Computed values

We ran LAK + Landauer transport on Al replacing Ni at an asymmetric grain boundary of CsCl-type NiAl (Σ = 75, boundary planes (3 -4 0) and (2 -11 10), misorientation angle 52.2°) (lowest arrangement found, 3.25 antisite atoms per nm²) (remark: the same calculation in r2SCAN missed its lab check on pure metals' clean boundaries; may not be converged) and found that its resistance-area product is 0.820 fΩ m², its electron reflection coefficient R (mean), (3 -4 0) side incidence is 45.5 %, its electron reflection coefficient R (mean), (2 -11 10) side incidence is 46.1 % and its conductance per area from the Landauer formula is 0.5582 ×10¹⁵ S/m².
We ran LAK + Landauer transport on the fcc Cu(001) / Al-terminated θ-CuAl2(001) junction (listed from the bottom up, matched at 29:5 surface cells, strained by up to 0.7%, each crystal's close-packed rows turned from the last one's by 3°) (remark: the same calculation in r2SCAN missed its lab check on sharp joins of pure metals; an idealized interface) and found that its resistance-area product is 1.00 fΩ m², its R̄ (incident from bottom Cu) is 53.1 %, its ⟨R⟩ from the top CuAl2 side is 51.1 % and its conductance per area from the Landauer formula is 0.5196 ×10¹⁵ S/m².
When the interface of fcc Rh(111) with overlying MnP-type NiSi(010) (listed from the bottom up, matched at 23:5 surface cells, strained by up to 0.4%, each crystal's close-packed rows turned from the last one's by 3°) is calculated with r2SCAN + Landauer transport (remark: this method missed its lab check on sharp joins of pure metals; an idealized interface; it has moments that may be an artifact; a lower structure may exist), the resistance-area product is 1.16 fΩ m², the R̄ (incident from bottom Rh) is 80.1 %, the ⟨R⟩ from the top NiSi side is 22.2 % and the conductance per area from the Landauer formula is 0.4423 ×10¹⁵ S/m².
When the two-terminal structure with fcc Rh(111) leads joined by a bcc Ta(110) film of 7 atomic layers (listed from the bottom up, matched at 11:9:11 surface cells, strained by up to 0.4%, each crystal's close-packed rows turned from the last one's by 5° then 5°, the two leads aligned) is calculated with r2SCAN + Landauer transport (remark: this method missed its lab check on sharp joins of pure metals; an idealized interface; it has moments that may be an artifact), the resistance-area product is 1.58 fΩ m², the average electron reflection coefficient is 77.7 % and the conductance per area from the Landauer formula is 0.4919 ×10¹⁵ S/m².
We ran LAK + Landauer transport on the MnP-type NiSi(010) / 7 atomic planes of N-terminated rock-salt TiN(111) / bcc Mo(110) junction (listed from the bottom up, matched at 5:19:20 surface cells, strained by up to 3%, close-packed rows parallel) (remark: the same calculation in r2SCAN missed its lab check on sharp joins of pure metals; an idealized interface; a lower structure may exist) and found that its resistance-area product is 4.97 fΩ m², its average interface reflection coefficient for electrons coming from the NiSi below is 71.8 %, its mean electron reflectance for downward incidence from the upper Mo is 85.4 % and its conductance per area from the Landauer formula is 0.1582 ×10¹⁵ S/m².
We ran r2SCAN + Landauer transport on the (132) twin boundary in the C54 phase of TiSi2 (with a the shortest axis and c the longest) (remark: this method missed its lab check on pure metals' clean boundaries; may not be converged) and found that its resistance-area product is 2.17 fΩ m², its average electron reflection coefficient is 57.6 % and its conductance per area from the Landauer formula is 0.2657 ×10¹⁵ S/m².
When the fcc Cu(111) / D513 Ni2Al3(11-20) junction (listed from the bottom up, matched at 12:2 surface cells, strained by up to 2.8%, close-packed rows parallel) is calculated with LAK + Landauer transport (remark: the same calculation in r2SCAN missed its lab check on sharp joins of pure metals; an idealized interface), the resistance-area product is 0.793 fΩ m², the R̄ (incident from bottom Cu) is 58.2 %, the ⟨R⟩ from the top Ni2Al3 side is 15.6 % and the conductance per area from the Landauer formula is 0.4656 ×10¹⁵ S/m².
We ran r2SCAN + Landauer transport on the fcc Cu(111) / 7 atomic planes of bcc Mo(110) / fcc Cu(111) junction (listed from the bottom up, matched at 10:8:10 surface cells, strained by up to 1.1%, each crystal's close-packed rows turned from the last one's by 6° then 6°, the two leads aligned) (remark: this method missed its lab check on sharp joins of pure metals; an idealized interface) and found that its resistance-area product is 2.03 fΩ m², its average electron reflection coefficient is 69.3 % and its conductance per area from the Landauer formula is 0.3409 ×10¹⁵ S/m².
When the Σ73 (661)[1-10] symmetric tilt grain boundary in fcc Al is calculated with LAK + Landauer transport (remark: the same calculation in r2SCAN missed its lab check), the resistance-area product is 0.289 fΩ m², the average electron reflection coefficient is 27.9 % and the conductance per area from the Landauer formula is 0.9672 ×10¹⁵ S/m².
When the [1-210](10-15) symmetric tilt GB (tilt axis, then GB plane) in hcp Hf is calculated with LAK + Landauer transport (remark: the same calculation in r2SCAN missed its lab check), the resistance-area product is 2.85 fΩ m², the average electron reflection coefficient is 61.0 % and the conductance per area from the Landauer formula is 0.2142 ×10¹⁵ S/m².
We ran PBEsol + Landauer transport on the (-2 2 7)//(-5 5 3) asymmetric tilt boundary between CsCl-type RuAl grains misoriented by 45.0° about [110] (remark: the same calculation in r2SCAN missed its lab check on pure metals' clean boundaries; a lower structure may exist) and found that its resistance-area product is 1.38 fΩ m², its electron reflection coefficient R (mean), (-2 2 7) side incidence is 64.4 %, its electron reflection coefficient R (mean), (-5 5 3) side incidence is 65.8 % and its conductance per area from the Landauer formula is 0.4727 ×10¹⁵ S/m².
We ran LAK + Landauer transport on the Σ13 (31-40) twin boundary in WC-type TaN (remark: the same calculation in r2SCAN missed its lab check on pure metals' clean boundaries; a lower structure may exist; sensitive to the cell, as the crystal has few channels) and found that its resistance-area product is 1510 fΩ m², its average electron reflection coefficient is 97.8 % and its conductance per area from the Landauer formula is 0.0006467 ×10¹⁵ S/m².
We ran r2SCAN + Landauer transport on the Σ41 (443)[1-10] symmetric tilt grain boundary in fcc Cu (remark: this method missed its lab check; a lower structure may exist; may depend on the cell's size; the boundary changed form in its last relaxation) and found that its resistance-area product is 0.140 fΩ m², its average electron reflection coefficient is 13.5 % and its conductance per area from the Landauer formula is 0.9662 ×10¹⁵ S/m².
We ran PBEsol + Landauer transport on the (32-52) twin boundary in WC-type WC (remark: the same calculation in r2SCAN missed its lab check on pure metals' clean boundaries) and found that its resistance-area product is 5.08 fΩ m², its average electron reflection coefficient is 60.9 % and its conductance per area from the Landauer formula is 0.1198 ×10¹⁵ S/m².
When the Σ57 (774)[1-10] symmetric tilt grain boundary in bcc Ta is calculated with LAK + Landauer transport (remark: the same calculation in r2SCAN missed its lab check), the resistance-area product is 0.753 fΩ m², the average electron reflection coefficient is 55.2 % and the conductance per area from the Landauer formula is 0.7330 ×10¹⁵ S/m².
When the Σ7 (0001) twist grain boundary in hcp Ru is calculated with PBEsol + Landauer transport (remark: the same calculation in r2SCAN missed its lab check), the resistance-area product is 0.626 fΩ m², the average electron reflection coefficient is 51.2 % and the conductance per area from the Landauer formula is 0.8184 ×10¹⁵ S/m².